Simulation summary

When adsorbed SiOC(CF₃)(CHC(CF₃)(O)) on Rh(111) is calculated with rev-vdW-DF2, the length of the longest C-F bond within the adsorbed species is 1.36 Å.

We ran rev-vdW-DF2 on adsorbed BOC(CF₃)(CHC(CF₃)(O)) on Ru(0001) and found that its length of the longest C-F bond within the adsorbed species is 1.38 Å.